First-principles data

Calculations on an O atom (bonded to 1 In, 1 Ga and 1 Zn; 2.63 Å from the defect) at an O vacancy holding two H (charge +2; as one H on metal and a hydroxyl; the missing O was bonded to 2 In and 2 Zn; nearest metals In at 2.0 Å, In at 2.2 Å, Zn at 2.2 Å, Zn at 2.3 Å and Ga at 3.4 Å) in underdense amorphous InGaZnO4 of density 5.24 g/cm³ with DFT (r2SCAN) (remark: not checked against measurements; a learned potential made the glass; without the cell's charged background, about 0.2 eV higher per unit of positive charge; with the core hole its sign may differ) yield an initial-state O 1s core-level shift (CLS) from the mean O binding energy in the defect-free film of -0.08 eV and a defect-induced initial-state shift in the O 1s binding energy of the same atom of 0.33 eV.